DFT results

crystal; space group; theory; reflectance (450 nm) [%]; reflectance (550 nm) [%]; reflectance (633 nm) [%]; reflectance (650 nm) [%]
Ca-La-Au compound CaLa₂Au₃; Cmmm, #65; DFT-r2SCAN; 41; 65; 60; 59
Hf-Cu-Ag compound Hf₂CuAg₃; P4mm, #99; DFT-r2SCAN; 50; 53; 53; 53
Sc-Rh-Ga compound Sc₃Rh₂Ga; P4/mmm, #123; DFT-r2SCAN; 40; 46; 54; 55
Ca-Pd-In compound CaPd₅In₂; Immm, #71; DFT-r2SCAN; 54; 60; 62; 62
tungsten chromium boride (WCrB); Pnma, #62; DFT-r2SCAN; 51; 52; 54; 54
zinc gallium chromium sulfide (ZnGaCr₄S₈); F-43m, #216; DFT-r2SCAN; 31; 30; 27; 26
La-Pd-Au compound La₃Pd₂Au₄; C2/m, #12; DFT-r2SCAN; 45; 36; 42; 45
tantalum rhodium telluride (TaRh₂Te₆); C2/m, #12; r2SCAN+rVV10; 48; 47; 49; 49
AuSb₂Te; R-3m, #166; r2SCAN+rVV10; 85; 86; 88; 89
Ba-Sr-Ag-Bi compound Ba₂SrAg₃Bi₄; P-4m2, #115; r2SCAN+rVV10; 46; 42; 41; 40
thorium cobalt silicide (ThCoSi₃); I4mm, #107; DFT-r2SCAN; 54; 54; 56; 56
SrAuO2; Pmma; DFT-r2SCAN; 35; 39; 42; 42
Ta-Ni-Pd compound Ta₂NiPd₆; P4₂/mnm, #136; DFT-r2SCAN; 57; 56; 55; 55
Au2AgGa; P4/mmm; DFT-r2SCAN; 72; 74; 75; 76
Sr-Cu-Zn compound SrCu₃Zn₂; Cmcm, #63; DFT-r2SCAN; 65; 71; 75; 75
Ca-Ni-Sn compound Ca₇Ni₄Sn₁₃; P4/m, #83; DFT-r2SCAN; 54; 54; 53; 53
barium strontium lanthanum telluride (Ba₄SrLa₃Te₈); R-3m, #166; r2SCAN+rVV10; 22; 14; 10; 9
La-Y-Ga compound La₃YGa₄; P4/mmm, #123; DFT-r2SCAN; 63; 63; 62; 63
strontium hafnium zirconium arsenide (Sr₃Hf₂ZrAs₆); C2/m, #12; DFT-r2SCAN; 27; 43; 44; 44
Ta-Ru compound TaRu₃; P-6m2, #187; DFT-r2SCAN; 73; 70; 68; 68
La-Ag-Au-Sn compound La₂AgAu₃Sn₄; P-4m2, #115; DFT-r2SCAN; 54; 55; 55; 55
Sc-Ni-Ru compound Sc₅Ni₄Ru; P4/mmm, #123; DFT-r2SCAN; 38; 35; 43; 46
Y2ZrAs3; I4/mmm; DFT-r2SCAN; 39; 36; 33; 33
hafnium nickel aluminum germanide (Hf₃NiAl₃Ge₂); P-62m, #189; DFT-r2SCAN; 48; 51; 54; 54